* clean molybdenum (110) surface, reaction CH3O3S* → CH3O2S* + O* at a full inhibitor layer of methanesulfonic acid (bound by MeSO3H → CH3SO3* + ½ H2; 5.9 per nm²), slab cell with a surface area of 1.54 nm²: transition-state theory on r²SCAN+rVV10 (remark: this method missed its lab check on layers' densities and losses; the products may lie far above their lowest places; with estimated vibrations) decadic logarithm of the reverse reaction rate constant, k in s⁻¹, at 250 °C 4.4